Computed values

Formula, Symmetry, Theory, Magnetic Curie temperature [K], T_MFA [K], Curie-Weiss temperature θCW [K], Width of the magnon spectrum [meV]
CaO6RuSc, "P-31c, trigonal", r2SCAN, 232, 338, 338, 272
Br4HV, "C2/c, monoclinic", r2SCAN+U+rVV10, 11, 77, 77, 41